HSE06 hybrid DFT run on ordered MnTa0.5Nb0.5O4 (P2) finished: net moment = 0.67 μB/atom
vdW-DF2 run on Hf2VS2Se4 (Cm), (001) plane strained biaxially by +2% finished: net moment = 0.12 μB/atom
DFT (PBEsol) run on ordered MnGaAl0.5In0.5 (Cm) finished: net moment = 0.46 μB/atom
v2-sregTM run on Fe4Pt3Pd (Pmmm) finished: net moment = 1.69 μB/atom
HSE06 hybrid DFT run on Ni3AlAg2Cu9 (Cm) finished: net moment = 0.12 μB/atom
MS2 run on MnNiGa2 (P4/mmm), on the lattice of MnPdGa2 finished: net moment = 0.61 μB/atom
HSE12s run on ReAu3Cu (C2/c), (100) plane strained biaxially by -2% finished: net moment = 0.53 μB/atom
MGGAC run on Sr2ScRuO6 (C2/m) finished: net moment = 0.30 μB/atom
rev-vdW-DF2 run on Zn2SbFe3O8 (R-3m) finished: net moment = 0.93 μB/atom
WC run on Cu3FeSe2S2 (Cmm2) finished: net moment = 0.38 μB/atom
r2SCAN meta-GGA run on GdAg2In (P4/mmm), ordering with P4/mmm symmetry, 33% of pairs unlike finished: net moment = 1.84 μB/atom
r2SCAN meta-GGA run on YFeIn5 (P4/mmm) finished: net moment = 0.00 μB/atom